| Compound | Space group | System | Method | Formation energy [eV atom⁻¹] | lab value |
|---|---|---|---|---|---|
| Eu$_{2}$H$_{3}$Br | P$\bar{3}$m1 | - | r2SCAN meta-GGA | -1.1 | - |
| Cs$_{2}$Bi$_{4}$OF$_{12}$ | F$\bar{4}$3m | - | r2SCAN+rVV10 | -2.6 | - |
| strontium bismuth hydride Sr$_{2}$BiH | P4/mmm | - | r2SCAN+rVV10 | -0.9 | - |
| Be2SeS | Pna21 | - | HSEsol | -1.1 | - |
| lithium lutetium oxide LiLu$_{3}$O$_{5}$ | C2 | - | HSE06 hybrid DFT | -3.3 | - |
| Ni$_{3}$GeTe$_{2}$ | P6$_{3}$/mmc | - | r2SCAN meta-GGA | -0.2 | - |
| zinc metasilicate ilmenite | - | - | HSE06 hybrid DFT | -2.3 | ZnSiO3 (phase not stated): formation enthalpy -1260 kJ/mol (298 K) |
| barium zirconium rhenium oxide Ba$_{2}$ZrReO$_{6}$ | I4/mcm | - | r2SCAN meta-GGA | -2.9 | - |
| Sr$_{3}$SbBr$_{3}$ | Pm$\bar{3}$m | - | r2SCAN+rVV10 | -2.0 | - |
| V2O5 | P21 | - | r2SCAN meta-GGA | -2.4 | V2O5 (Pmmn): formation enthalpy -1552 kJ/mol (298 K) |
| protactinium nitride PaN$_{2}$ | P$\bar{3}$m1 | - | DFT (PBEsol) | -1.4 | - |
| iron aluminum molybdenum oxide FeAlMoO$_{6}$ | Immm | - | DFT (PBE) | -2.0 | - |
| Gd2MgZn | Fm-3m | - | DFT (PBE) | -0.2 | - |
| rubidium aluminum fluoride RbAl$_{2}$F$_{7}$ | P4/mmm | - | r2SCAN meta-GGA | -3.7 | - |
| yttrium molybdenum oxide Y$_{5}$Mo$_{2}$O$_{12}$ | C2/m | - | r2SCAN meta-GGA | -3.4 | - |
| BiTeF | P63mc | - | r2SCAN+rVV10 | -1.2 | - |
| AgAsS$_{2}$ | Cc | - | r2SCAN meta-GGA | -0.2 | - |
| ruthenarsenite (ruthenium monoarsenide) | - | - | r2SCAN+rVV10 | -0.3 | - |
| La2MgTiO6 | R-3 | - | r2SCAN meta-GGA | -3.6 | - |
| strontium gallium tantalate (Sr$_{2}$GaTaO$_{6}$) | I4/m | - | r2SCAN meta-GGA | -3.1 | - |
| NiFe2VO6 | C2 | - | r2SCAN meta-GGA | -1.8 | - |
| niobium iron carbide Nb$_{2}$FeC | P6$_{3}$/mmc | no spin | r2SCAN meta-GGA | 0.0 | - |
| UNa$_2$F$_6$ | C2/m, no. 12 | - | r2SCAN+U | -3.5 | - |
| cesium lead oxide CsPb$_{3}$O$_{6}$ | C2/m | no spin | r2SCAN meta-GGA | -1.0 | - |